Calculated properties

Task: estimate the DFT-PBEsol result for LiTiPtAl (F-43m) (remark: without LO-TO splitting).
Answer: highest optical phonon frequency at Γ 443 cm⁻¹

Task: estimate the DFT (r2SCAN) result for Cd1 Pb1 Se2 (R3̄m, no. 166) (uniaxially strained by +2% along [0001]).
Answer: mean transverse normal strain -0.654 %

Task: estimate the DFT-PBEsol result for tetragonal PbTiO3 (P4mm) (+1.5% shear strain between [110] and [001]) (remark: doubtful: it relaxed to a cell whose proportions differ from the given one's by over 8%).
Answer: strain energy E_s 0.488 meV atom⁻¹ and shear stress σ_s 0.822 GPa

Task: estimate the hybrid DFT (HSE06) result for Ca1 In4 Mg1 O8 (Pm, no. 6) (remark: doubtful: it includes the strain energy of another functional's geometry).
Answer: E_f -1.84 eV per atom